Computed values

Task: estimate the SevenNet-l3i5 (machine-learned potential) result for NaLi2Rh3S6 (R-3, no. 148) (under uniaxial strain of +0.8% in the [0001] direction).
Answer: energy relative to the unstrained structure 0.242 meV atom⁻¹ and longitudinal stress in uniaxial tension (+) or compression (−) 0.562 GPa

Task: estimate the MACE-MPA-0 (machine-learned potential) result for TaW3Ir2 (Cmmm, no. 65) (remark: without LO-TO splitting).
Answer: ω_max(Γ) 187 1/cm

Task: estimate the r²SCAN+D3(BJ) result for C3H12GaN (R3m, no. 160).
Answer: hole eff. mass (directional harmonic avg.) 1.917 m_0

Task: estimate the DFT (r2SCAN) result for La4Al3In (C2/m, no. 12).
Answer: mean density of states in a window of roughly ±0.2 eV centred on E_F 0.469 states/eV per atom, G_VRH 34.28 GPa, VRH-averaged elastic modulus E 84.93 GPa, Poisson's ratio (Voigt–Reuss–Hill average) 0.239, longitudinal wave speed c_L in a polycrystal 4.194 km s⁻¹ and transverse wave speed c_T in a polycrystalline solid 2.456 km s⁻¹

Task: estimate the DFT (PBEsol) result for WCoGe (Pnma, no. 62).
Answer: mean density of states in a window of roughly ±0.4 eV centred on E_F 0.726 states/eV per atom

Task: estimate the hybrid DFT (HSE06) result for LaCrO3 (Imma, no. 74).
Answer: magnetic moment per atom 0.0 μB per atom

Q: What does DFT (r2SCAN) give for KLiWO4 (I-4, no. 82)?
A: The electron effective mass is 0.92 m_0.

Task: estimate the r²SCANh result for In3Ga2As5 (C2, no. 5) (ε_biax = -1.2% in the (100) plane).
Answer: calculated VBM–CBM gap 0.9 eV

Q: What does PET-OMat-S (machine-learned potential) give for KMoOsO6 (P312, no. 149)?
A: The stiffness matrix element C44 is 12.08 GPa, the Poisson's ratio (Voigt–Reuss–Hill average) is 0.302, the longitudinal wave speed c_L in a polycrystal is 4.018 km s⁻¹, the transverse wave speed c_T in a polycrystalline solid is 2.140 km s⁻¹ and the Debye temperature from elastic constants is 281.9 K.

Q: What does AK13 give for L12 Pd3Sn (Pm-3m, no. 221) (ε_biax = -1.5% in the (111) plane)?
A: The reflectivity at 589 nm is 68.33 %, the RI at 589 nm is 2.793, the extinction coefficient at 589 nm is 4.571, the RI at 193 nm is 1.362 and the extinction coefficient at 193 nm is 1.658.

Task: estimate the DFT (r2SCAN) result for B4NP2As (P3m1) (at 7.5 GPa).
Answer: mean atomic volume 10 Å³ per atom

Task: estimate the DFT (PBEsol) result for Li2CdSn (F-43m) (on the lattice of Li2MgSn).
Answer: mean nearest-neighbour (NN) spacing 2.918 Å and ⟨d_NN⟩ (Cd site, 8-fold coordination) 2.918 Å

Task: estimate the DFT (PBEsol) result for BaSr4Mg (Amm2, no. 38).
Answer: E_f 0.0 eV/atom

Q: What does DFT (r2SCAN) give for BaMn2PAs (I4mm, no. 107)?
A: The magnetic moment per atom is 0.8 μB per atom.

Q: What does HLE17 give for LaYNi4Ga2 (P-6m2) (+1.2% biaxial strain in the (0001) plane)?
A: The mean density of states in a window of roughly ±0.2 eV centred on E_F is 0.719 states/eV per atom.

Task: estimate the DFT (PBEsol) result for Mg2CdSn2S5 (R3m, no. 160).
Answer: hole eff. mass (directional harmonic avg.) 0.446 m_0

Task: estimate the DFT (PBEsol) result for CaAuAs (P-6m2, no. 187) (under uniaxial strain of +1.2% in the [1-100] direction).
Answer: mean atomic volume 22 Å³ per atom

Task: estimate the DFT (r2SCAN) result for MgCuZn2Se4 (I-42m, no. 121) (uniaxial ε_[100] = +2%, ε_⊥ = 0).
Answer: mean nearest-neighbour (NN) spacing 2.447 Å, shortest Cu–X distance (X in the first shell) 2.412 Å and longest center-to-vertex distance in the Cu coordination polyhedron 2.412 Å

Task: estimate the TASK result for α-ruthenocene (C10H10Ru) ([100]–[001] shear strain: +3%).
Answer: electron effective mass 2.07 m_0

Task: estimate the DFT (LDA) result for C6H6I2N2O (P-1, no. 2) (remark: doubtful: it includes the strain energy of another functional's geometry).
Answer: E_f -0.3 eV/atom

Q: What does EAM (force field) give for MoPt5Cu4 (P4/mmm, no. 123)?
A: The G_VRH is 49.58 GPa, the VRH-averaged elastic modulus E is 137.1 GPa, the stiffness matrix element C11 is 293.2 GPa, the stiffness matrix element C12 is 126.8 GPa, the stiffness matrix element C13 is 177.0 GPa and the stiffness matrix element C33 is 210.9 GPa.

Q: What does DFT (PBEsol) give for CoCu7 (Fm-3m) (remark: not the ground state)?
A: The mean atomic volume is 11 Å³ per atom.

Q: What does hybrid DFT (HSE06) give for MgHg2Se3 (P-3m1, no. 164)?
A: The mean density of states in a window of roughly ±0.2 eV centred on E_F is 0.277 states/eV per atom.

Task: estimate the WC result for Y2C electride (R-3m, no. 166) (ε_biax = -1.5% in the (10-10) plane).
Answer: mean density of states in a window of roughly ±0.2 eV centred on E_F 0.939 states/eV per atom and average v_F 2.157 10⁵ m/s

Task: estimate the DFT (PBEsol) result for Mn3IrRhSe8 (Cm, no. 8) (remark: not the ground state).
Answer: mean atomic volume 21 Å³ per atom

Q: What does DFT (r2SCAN) give for W2CoPtNi2 (P4mm)?
A: The magnetic moment per atom is 0.4 μB per atom.

Task: estimate the DFT (PBEsol) result for Zr2CoPtCu2In2 (P-4m2, no. 115) (lattice fixed to that of Zr2CoPtCu2Al2).
Answer: mean density of states in a window of roughly ±0.2 eV centred on E_F 0.643 states/eV per atom, G_VRH 61.47 GPa, VRH-averaged elastic modulus E 168.9 GPa, stiffness matrix element C11 328.4 GPa, stiffness matrix element C12 129.1 GPa and stiffness matrix element C13 206.2 GPa

Task: estimate the DFT (LDA) result for Ir2AlInO8 (P-1, no. 2) (remark: doubtful: it includes the strain energy of another functional's geometry).
Answer: E_f -1.7 eV/atom

Task: estimate the DFT (PBEsol) result for UNi2P2 (I4/mmm, no. 139) (under uniaxial strain of +0.75% in the [110] direction).
Answer: average lateral strain -0.254 %

Q: What does DFT (PBEsol) give for Hf2InTe4 (P2/m, no. 10) (under uniaxial strain of +1% in the [010] direction)?
A: The mean density of states in a window of roughly ±0.2 eV centred on E_F is 0.415 states/eV per atom, the energy relative to the unstrained structure is 0.489 meV atom⁻¹ and the longitudinal stress in uniaxial tension (+) or compression (−) is 0.483 GPa.

Task: estimate the DFT (r2SCAN) result for W3VCrN5 (R3m) (at 3 GPa) (remark: not the ground state).
Answer: mean density of states in a window of roughly ±0.2 eV centred on E_F 0.494 states/eV per atom, spin polarisation in the vicinity of the Fermi level 34.02 % and largest single-site spin moment (m_max) 2.786 μ_B

Task: estimate the PET-MAD-S 1.6 (machine-learned potential) result for a 2D sheet of NbSe2Cl2 (in-plane uniaxial ε = +2%, ⊥ shortest lattice translation, other dimensions kept constant).
Answer: energy relative to the unstrained structure 2.842 meV atom⁻¹ and 2D uniaxial stress σ (positive in tension) 1.226 N/m